Calculated properties

Calculations on the transition-state structure for H diffusing into CoSi(100) (Co/Si termination) (θ_H = 1.3 atoms/nm², between the lowest surface minimum and the lowest subsurface minimum at depth ≤ 2.15 Å) with rev-vdW-DF2 yield a vibrational frequency of H in the fixed host (lower of two modes across the path) of 1222 cm⁻¹ and a vibrational frequency of H in the fixed host (higher of two modes across the path) of 1930 cm⁻¹.

Calculations on H absorbed interstitially below the stepped Ir(211) surface (1.4 × 10¹⁴ H atoms/cm², most stable position in the 2.15–4.3 Å depth range) with rev-vdW-DF2 yield a vibrational frequency of H in the fixed host (lowest of three modes) of 333 cm⁻¹, a vibrational frequency of H in the fixed host (middle of three modes) of 357 cm⁻¹ and a vibrational frequency of H in the fixed host (highest of three modes) of 396 cm⁻¹.

With rev-vdW-DF2, we obtain for the hydrogen atom adsorbed on the (111) surface of rhodium (H at 1.8 at./nm², strongest binding site) a vibrational frequency of H in the fixed host (lowest of three modes) of 731 cm⁻¹, a vibrational frequency of H in the fixed host (middle of three modes) of 740 cm⁻¹ and a vibrational frequency of H in the fixed host (highest of three modes) of 1074 cm⁻¹.

Calculations on the transition state for diffusion of H into the ferromagnetic Ni(111) surface (hydrogen coverage 2.1 nm⁻², connecting the most favorable sites at most 2.15 Å and 2.15–4.3 Å beneath the surface) with rev-vdW-DF2 yield a vibrational frequency of H in the fixed host (lower of two modes across the path) of 1674 cm⁻¹ and a vibrational frequency of H in the fixed host (higher of two modes across the path) of 1677 cm⁻¹.

Calculations on the transition state for diffusion of H into the Si-terminated tetragonal MoSi2(112) surface (the most weakly bound atom of an adsorbed layer of 9.7 H atoms/nm² (8 per cell), with the others left on the surface, between its most stable site up to 2.15 Å deep and that 2.15 to 4.3 Å deep) with rev-vdW-DF2 yield a vibrational frequency of H in the fixed host (lower of two modes across the path) of 743 cm⁻¹ and a vibrational frequency of H in the fixed host (higher of two modes across the path) of 1485 cm⁻¹.

With rev-vdW-DF2, we obtain for the transition-state structure for H diffusing into NiAl(110) (Al/Ni termination) (θ_H = 1.4 atoms/nm², between the lowest surface minimum and the lowest subsurface minimum at depth ≤ 2.15 Å) a vibrational frequency of H in the fixed host (lower of two modes across the path) of 1174 cm⁻¹ and a vibrational frequency of H in the fixed host (higher of two modes across the path) of 1340 cm⁻¹.

With rev-vdW-DF2, we obtain for the transition state for H penetration into the Si-terminated PtSi(011) surface (axes b < a < c, 1.3 H atoms/nm², between its most stable site up to 2.37 Å deep and that 2.37 to 4.73 Å deep) a vibrational frequency of H in the fixed host (lower of two modes across the path) of 925 cm⁻¹ and a vibrational frequency of H in the fixed host (higher of two modes across the path) of 1566 cm⁻¹.

With rev-vdW-DF2, we obtain for subsurface interstitial H under the Pt(111) surface (the most weakly bound atom of an adsorbed layer of 14.8 H atoms/nm² (7 per cell), with the others left on the surface, most stable site 2.15 to 4.3 Å deep) a vibrational frequency of H in the fixed host (lowest of three modes) of 923 cm⁻¹, a vibrational frequency of H in the fixed host (middle of three modes) of 944 cm⁻¹ and a vibrational frequency of H in the fixed host (highest of three modes) of 958 cm⁻¹.